Computed values

[MACE-MPA-0 (machine-learned potential)] trigonal VCrC (vanadium chromium carbide) (P3m1), on the lattice of HfCrC: lowest zone-center optical phonon frequency (negative if imaginary) = 171.8 cm^-1
[DFT-PBEsol] orthorhombic Zr3SiSe (Cmcm), +2.4% biaxial strain in the (001) plane, other dimensions held (remark: without LO-TO splitting): highest Γ-point phonon frequency = 333 cm^-1
[revTPSS] L10 AuCu (P4/mmm), -0.8% uniaxial strain along [001] (remark: doubtful): mean carrier speed at the Fermi energy = 9.562 10⁵ m/s
[DFT (LDA)] tetragonal Mg4Bi2O (magnesium bismuth oxide) (I4/mmm): E_form = -0.98 eV per atom
[PET-OMAD-S (machine-learned potential)] tetragonal CuGeAs2 (I-42d): B0 = 74 GPa
[MVS] orthorhombic Ca2Mg2Au4AlGa (C222), -3% biaxial strain in the (010) plane (remark: doubtful): DOS within ~0.2 eV of EF = 0.379 states/eV per atom
[PET-OMat-S (machine-learned potential)] orthorhombic V3B4 (vanadium boride) (Immm), +2% uniaxial strain along [100], other dimensions held (remark: without LO-TO splitting): highest Γ-point phonon frequency = 871 cm^-1
[DFT-PBEsol] monoclinic SnGeSi2O8 (P2/m): lowest zone-center optical phonon frequency (negative if imaginary) = 151.0 cm^-1, mean electronic dielectric constant ε∞ = 4.052, lattice thermal conductivity at 300 K, averaged over x, y and z = 29.96 W m⁻¹ K⁻¹, isotopically pure lattice thermal conductivity κ_pure at 300 K, averaged over x, y and z = 31.09 W m⁻¹ K⁻¹, direction-averaged n(0) = 2.013
[DFT-PBEsol] TiMoRu3Ir3 (P4mm): lowest zone-center optical phonon frequency (negative if imaginary) = 116.5 cm^-1, ab-plane electron-phonon resistivity at 300 K = 15.24 μΩ·cm, phonon resistivity ρph parallel to c at T = 300 K = 24.47 μΩ·cm, EPC constant λ = 0.509, electron mean free path (EMFP) at 300 K = 5.670 nm
[TASK] trigonal CsPbGaCl6 (cesium lead gallium chloride) (P312), on the lattice of CsPbInCl6: theoretical energy gap = 4.90 eV
[PBEsol+SOC] orthorhombic WMoIrCo intermetallic (Pmmm): theoretical energy gap = 0.00 eV
[PBEsol+SOC] V4I5Br3 (Cm) (remark: not the ground state): net magnetization = 1.00 Bohr magnetons per atom